Relaxed structures from a DFT study of the aqueous cleavage of the Si-O bond of Si(OCH3)2(CH=CH2)-OCH3 by acid hydrolysis with H3O⁺; 3 further explicit waters

They can include metastable forms and fragments. Learned potentials proposed many of the starting structures.

An intermediate (5 C, 21 H, 7 O and 1 Si atoms, charge +1, singlet), relaxed in B3LYP-D4 in a continuum of water:
34
pbc="F F F"
C 0.15 -0.451 2.956
C 0.615 -1.004 1.825
Si 0.46 -0.301 0.116
O 0.174 1.453 0.661
C 1.185 2.346 1.168
O 1.769 0.222 -0.721
C 2.798 -0.476 -1.412
O -1.023 -0.313 -0.628
C -1.404 0.534 -1.717
O 0.093 -2.497 -3.091
O 0.632 -2.149 -0.556
O -3.21 -0.359 1.062
O -2.14 2.096 1.484
H 0.261 -0.951 3.924
H -0.367 0.513 2.972
H 1.11 -1.98 1.914
H 0.675 3.178 1.67
H 1.826 1.816 1.886
H 1.784 2.722 0.329
H 3.272 -1.234 -0.768
H 2.404 -0.97 -2.313
H 3.558 0.258 -1.712
H -2.442 0.293 -1.982
H -0.759 0.352 -2.591
H -1.34 1.596 -1.436
H 0.441 -2.291 -1.539
H -0.685 -1.964 -3.325
H 1.414 -2.678 -0.329
H -0.767 1.709 1.003
H 0.808 -2.14 -3.643
H -4.025 -0.394 0.538
H -2.481 -0.503 0.416
H -2.125 2.314 2.429
H -2.66 1.252 1.412
